| formula | space group | case | functional | remark | result |
|---|---|---|---|---|---|
| Hf2TiS3Se3 | Cm | biaxially strained by -0.75% in the (001) plane | r2SCAN+D3(BJ) | - | volume per atom 22.4 Å³/atom |
| CaPdCoAs2 | P-4m2 | - | DFT-PBE | - | E_form -0.56 eV/atom |
| YHf2Zr | Pmm2 | +1.2% [001] uniaxial strain | PW91 | - | calculated band-gap energy 0.00 eV |
| BAl2AsSb2 | P3m1 | - | MS2 | - | harmonic mean of the directional hole effective masses 0.241 mₑ |
| ordered NbAs0.5P0.5 | Pc | -0.5% [100] uniaxial strain | DFT-r2SCAN | - | calculated band-gap energy 0.00 eV |
| Ag6STeI2 | C2 | -1.5% [001] uniaxial strain | DFT-PBE | - | a 7.204 Å; lattice parameter b 7.416 Å; cell length c 10.06 Å; D_calc 6.558 g/cm3; nearest-neighbor distance averaged over all atoms 2.688 Å; shortest Ag–X distance (X in the first shell) 2.531 Å |
| VNiP2S6 | C2 | - | r2SCAN+rVV10 | doubtful: it includes the strain energy of another functional's geometry | E_form -0.65 eV/atom |
| CaSbCl | Fmmm | - | DFT-PBE | - | average DOS within approximately ±0.2 eV of the Fermi level 0.157 states/eV per atom |
| Heusler MgNi2In | - | - | DFT-r2SCAN | - | average DOS within approximately ±0.2 eV of the Fermi level 0.576 states/eV per atom; average band velocity magnitude at E_F 5.900 10⁵ m/s |
| ordered Ga0.5Al0.5N | P3m1 | biaxially strained by -1.5% in the (11-20) plane | DFT-PBE | - | strain component in the direction normal to (11-20) 0.965 % |
| FeCo2NiB2 | Cm | biaxially strained by +2% in the (001) plane | DFT-PBE | - | average DOS within approximately ±0.2 eV of the Fermi level 0.998 states/eV per atom; spin polarization P close to the Fermi level -52.61 %; highest spin moment of any atom 2.094 Bohr magnetons; ΔE vs. the undeformed cell 6.018 meV/atom; mean in-plane stress σ_∥ (positive = tensile) 6.142 GPa |
| GaIn2BAs4 | Cm | external pressure of 4 GPa | DFT-PBEsol | - | volume per atom 21.9 Å³/atom |